Calculated properties

1. orthorhombic Ca$_4$AuGa$_3$ (Pmm2), neutral V$_\text{Ca}$ defect (next to 2 Au and 5 Ga), 32 atoms per supercell: HISS density of states within about 0.4 eV of the Fermi energy 0.502 states/eV per atom
2. hcp Co (P63/mmc), Ga substituting for Co, 1 in 36: r2SCAN+rVV10 density of states within about 0.4 eV of the Fermi energy 0.834 states/eV per atom, degree of spin polarisation around E$_F$ -66.05 %, largest single-site spin moment (m$_{max}$) 1.837 μB
3. quadruple perovskite LaRu$_4$Cu$_3$O$_{12}$: DFT (PBEsol) density of states within about 0.4 eV of the Fermi energy 0.772 states/eV per atom
4. Ba4Ag2Ga (R-3m): mBEEF density of states within about 0.4 eV of the Fermi energy 0.757 states/eV per atom